Computed values

compound, symmetry, case, theory, remark, result
Rb2SrCr2O8, R-3m, -, DFT-r2SCAN, -, electron effective mass 2.96 electron masses
Cd₃Hg₂STe₄, R3m, -, DFT-PBEsol, -, volume 32.3 Å³ per atom
GdAuSn, P63mc, "(10-10) surface, 4.0 Å film", DFT-r2SCAN, -, work function 4.36 eV
Pd₅Sn (100) surface, Cmmm, 8.0 Å film, DFT (LDA), -, density of states within about 0.2 eV of the Fermi level 0.852 states/eV per atom
Zr2ZnO, Cmcm, -, optPBE-vdW, -, calculated band gap 0.00 eV
O₆Pd₂Zr (112̄0) surface, P3̄1m, 5.1 Å film, SevenNet-l3i5 (machine-learned potential), -, surface energy 1.06 J/m²
BaYPt2, P4/mmm, "(110) surface, 7.5 Å film", HSE12, doubtful, density of states within about 0.2 eV of the Fermi level 0.320 states/eV per atom
Rb2CoO3, Cmce, "(001) surface, 13.0 Å film", DFT-PBEsol, not the ground state, mean distance to the nearest neighbour 2.092 Å; distance between the film's outermost nuclei 10.43 Å; shortest distance between two atoms 1.705 Å
Cl₆Na₂SnSr, R3, "neutral vacant Cl site (site 1 of 2), 30-atom cell", r2SCAN+rVV10, -, net spin moment of the cell 1 μB; largest spin moment on one atom 0.303 μB
AuNaS, P6₃/mmc, "neutral vacant S site, 24-atom cell", DFT-r2SCAN, doubtful: the cell's symmetry or starting geometry may have kept it from a lower structure, mean outward shift of the defect site's first shell of neighbours -0.831 Å; largest shift of a host atom 0.831 Å
CuPN2, I-42d, "Sn substituting for P, 1 in 10", BEEF-vdW, -, net spin moment of the cell 1 μB; largest spin moment on one atom 0.095 μB
CHf₂Sb (112̄0) surface, R3̄m, 8.5 Å film, DFT-HSE06, doubtful: it includes the strain energy of another functional's geometry, surface energy 1.78 J/m²
IrSb₂Sc₆, P6̄2m, -, PET-OMAD-S (machine-learned potential), without LO-TO splitting, highest zone-center phonon 270 cm⁻¹
Zr2Pd2Ag2InAl, P-4m2, "neutral In vacancy, 32-atom cell, from the pure elements", r2SCAN+SOC, doubtful: it includes the strain energy of another functional's geometry, formation energy 2.77 eV
Ca2TiPt3Si4, C222, "Co substituting for Pt (4-fold site), 1 in 9", DFT-r2SCAN, -, substitution energy 2.21 eV
Cs3RbAu2Sb2, Pm, "Se substituting for Sb (site 2 of 2), 1 in 8", vdW-DF-cx, -, calculated widest gap near the Fermi level 0.785 eV; calculated gap between filled and empty levels 0.000 eV